Ca$_{2}$MnI$_{6}$ [R$\bar{3}$], sheet, 1-layer slab by optB88-vdW (remark: doubtful: it includes the strain energy of another functional's geometry) → formation energy -1.61 eV per atom
Mg3S2Se [Immm] by DFT (r2SCAN) → formation energy -1.61 eV per atom
TaVO$_{5}$ [P4/n] by DFT (r2SCAN) → formation energy -2.83 eV per atom
SrAu3Sn2 [C2/m] by PET-MAD-S 1.6 (machine-learned potential) → formation energy -0.45 eV per atom
Ti4InSiC2 [P-6m2] by DFT (r2SCAN) → formation energy -0.86 eV per atom
RuAl$_{3}$ [P4$_{2}$/mnm] by DFT (PBEsol) → formation energy -0.44 eV per atom
TaTiRu6 [Pmm2] by DFT (r2SCAN) → formation energy -0.19 eV per atom
Mn$_{3}$GeC [I4/mcm] by MACE-MPA-0 (machine-learned potential) → formation energy -0.17 eV per atom
K2PbSn2Se4 [C2/m] by hybrid DFT (HSE06) → formation energy -0.77 eV per atom
Ba$_{2}$CaSeO$_{6}$ [Fm$\bar{3}$m] by DFT (PBEsol) → formation energy -2.28 eV per atom
celestine (SrSO$_{4}$) [Pnma] by hybrid DFT (HSE06) → formation energy -2.31 eV per atom; vs measured: formation enthalpy -345.3 kcal/mol (celestite, 298 K)
TiGeTe$_{6}$ [C2/m], sheet, 1-layer slab by optB86b-vdW (remark: doubtful: it includes the strain energy of another functional's geometry) → formation energy -0.20 eV per atom